Q: What does hybrid DFT (HSE06) give for the (100) surface plane of BaAl2S4 (No. 97) (7.7 Å thick layer)?
A: The calculated band gap is 4.48 eV.
Measurements on bulk BaAl2S4 (cubic, Pa-3) find a band gap of 4.1 eV.

Q: What does DFT-PBEsol give for the (11-20) surface plane of B4PAsSb2 (No. 160) (3.5 Å thick layer)?
A: The electron affinity is 4.15 eV.

Task: estimate the r2SCAN+rVV10 result for the (110) surface plane of Mn3Ni2 (No. 123) (7.8 Å thick layer) (remark: doubtful).
Answer: spin polarisation near the Fermi level -39.52 %

Q: What does r2SCAN+rVV10 give for the (11-20) surface plane of YNi4ZnSn2 (No. 166) (8.4 Å thick layer)?
A: The surface energy is 1.60 J/m2.

Task: estimate the DFT (r2SCAN) result for a Cd dopant on a Co site in TiCoSi (No. 189) (1 of 9 replaced).
Answer: substitution energy 2.16 eV

Task: estimate the DFT-PBEsol result for Mn5FeGeGa (No. 38).
Answer: mean distance from Fe to its 12 nearest neighbours 2.523 Å

Q: What does HSE03 give for the (001) surface plane of Pd2Al (No. 62) (7.8 Å thick layer) (remark: doubtful: it includes the strain energy of another functional's geometry)?
A: The surface energy is 1.70 J/m2.

Task: estimate the DFT-PBEsol result for Be2GeSiP4 (No. 82).
Answer: formation energy -0.34 eV/atom